{"compound": "Cs2As3", "space_group": "Fmmm", "system": "Sn_As (site 2 of 2), on 1 of 18 sublattice sites", "method": "r2SCAN+rVV10", "net spin moment of the cell [μB]": 1, "largest spin moment on one atom [μB]": 0.144}
{"compound": "USbSe", "space_group": "P4/nmm", "system": "(100) surface, 8.2 Å film", "method": "r2SCAN", "net magnetic moment [μB per atom]": 0.97}
{"compound": "Mo2GaC", "space_group": "R3m", "system": "Mn_Mo (site 1 of 2), x_Mn = 25%", "method": "HLE17", "density of states within about 0.4 eV of the Fermi level [states/eV per atom]": 0.556, "spin polarisation near the Fermi level [%]": -2.57, "net spin moment of the cell [μB]": 2.35, "largest spin moment on one atom [μB]": 2.951}
{"compound": "Pd5AgSn3", "space_group": "P63/mcm", "system": "neutral V_Sn, 36-atom cell, μi = μi(pure element)", "method": "TM", "remark": "doubtful: it includes the strain energy of another functional's geometry", "formation energy [eV]": 2.37}
{"compound": "In5NP4", "space_group": "R3m", "system": "(11-20) surface, 4.0 Å thick layer", "method": "r2SCAN", "ionization potential [eV]": 5.66}
{"compound": "Fe4CoSb4", "space_group": "I4/m", "method": "PBEsol", "remark": "doubtful: the cell and its end members may not have kept one structure", "energy of mixing from Fe5Sb4 and Co5Sb4 in the I4/m structure [meV/atom]": 31.63}
{"compound": "Fe4Rh5Cu", "space_group": "P4/mmm", "system": "(101) surface, 11.7 Å thick layer", "method": "r2SCAN+rVV10", "net magnetic moment [μB per atom]": 1.88}
{"compound": "Ti2WPd3Ge3", "space_group": "Amm2", "system": "neutral V_Ge (next to 6 Pd, 2 Ti and 1 W), 36-atom cell, μi = μi(pure element)", "method": "AM05", "remark": "doubtful: it includes the strain energy of another functional's geometry", "formation energy [eV]": 1.76}
{"compound": "HfRuSi", "space_group": "Pnma", "system": "(100) surface, 15.9 Å thick layer", "method": "HSE06", "remark": "doubtful: it includes the strain energy of another functional's geometry", "surface energy [J/m²]": 2.92}
{"compound": "indium(II) bromide", "space_group": "Pnna", "system": "(001) surface, 5.2 Å thick layer", "method": "HISS", "ionization potential [eV]": 7.43}
{"compound": "ZrPtZnIn", "space_group": "F-43m", "system": "(110) surface, 4.6 Å thick layer", "method": "r2SCAN", "work function [eV]": 4.42}
{"compound": "Pt5Au", "space_group": "P4/mmm", "system": "(110) surface, 7.9 Å thick layer", "method": "r2SCAN+SOC", "remark": "doubtful: it includes the strain energy of another functional's geometry", "surface energy [J/m²]": 1.87}
{"compound": "Ti2VCN2", "space_group": "I4/mmm", "system": "neutral Vac_C, 30-atom cell, μi = μi(pure element)", "method": "PET-MAD-S 1.6 (machine-learned potential)", "formation energy [eV]": 0.22}
{"compound": "ordered GaSe0.75S0.25", "space_group": "Pmn21", "system": "neutral Se_S, calculated in a cell of 32 atoms", "method": "DD-PBE0", "theoretical widest gap near the Fermi level [eV]": 2.024, "theoretical gap between filled and empty levels [eV]": 2.024}
{"compound": "ordered Mg0.25Hg0.5Zn0.25S", "space_group": "R3m", "method": "PBEsol", "volume [Å³ per atom]": 23.0}
{"compound": "V8Co3Pd9", "space_group": "Cm", "method": "PBEsol", "remark": "doubtful", "volume [Å³ per atom]": 13.2}